optB88-vdW//rev-vdW-DF2 run on RhCl3 adsorbed on Rh(111) precovered with 9.9 O per nm², 1.01 nm² cell (remark: the same calculation in rev-vdW-DF2 missed its lab check on clean surfaces; the layer rearranges into a higher form than its reference, and a lower one may exist; an adsorbed state may be short-lived; it may split as it lands; the search may have missed a lower arrangement of the layer) finished: change in adsorption energy from the clean surface (positive if weaker) = 2.40 eV
RPBE//rev-vdW-DF2 run on Mo(CH2CHCH2)Cp(CO)2 adsorbed on Mo(321) precovered with 1.8 CH2CHCH2 per nm², slab area 1.67 × 10⁻¹⁴ cm² per cell (remark: the same calculation in rev-vdW-DF2 missed its lab check on clean surfaces; the layer rearranges into a higher form than its reference, and a lower one may exist; an adsorbate's ring lies on the surface, and has nearly left its metal; an adsorbed state may be short-lived; the search may have missed a lower arrangement of the layer) finished: change in adsorption energy from the clean surface (positive if weaker) = 1.10 eV
rev-vdW-DF2 run on Ru(CH2CHCHCH2)(PhEt) adsorbed on Ru(0001) precovered with 7.5 O per nm², 1.59 nm² cell, PhEt: ethylbenzene (remark: this method missed its lab check on clean surfaces; an adsorbate's ring lies on the surface, and has nearly left its metal; an adsorbed state may be short-lived; a bond is so stretched that an adsorbate may be little more than its pieces) finished: change in adsorption energy from the clean surface (positive if weaker) = 1.10 eV
rev-vdW-DF2 run on SiH2I2 on the Si-terminated CoSi2(111) surface with a precoverage of 3.4 EtCp per nm², slab area 1.49 × 10⁻¹⁴ cm² per cell (remark: this method missed its lab check on clean surfaces; the layer has a lower arrangement that the search missed; the clean surface's cell may differ in width) finished: change in adsorption energy from the clean surface (positive if weaker) = 0.05 eV
r²SCAN+rVV10//rev-vdW-DF2 run on O2 adsorbate on the Ir(111) slab with a pre-existing adlayer of 1.2 Cp rings/nm², slab area 1.61 × 10⁻¹⁴ cm² per cell (remark: the same calculation in rev-vdW-DF2 missed its lab check on clean surfaces; the clean surface's cell may differ in width) finished: change in adsorption energy from the clean surface (positive if weaker) = -0.03 eV
optB88-vdW//rev-vdW-DF2 run on SiH3Cl adsorbed on Si-terminated tetragonal MoSi2(112) precovered with 3.6 (Cp) per nm², slab area 1.65 × 10⁻¹⁴ cm² per cell (remark: the same calculation in rev-vdW-DF2 missed its lab check on clean surfaces; the search may have missed a lower arrangement of the layer; the clean surface's cell may differ in width) finished: change in adsorption energy from the clean surface (positive if weaker) = -0.01 eV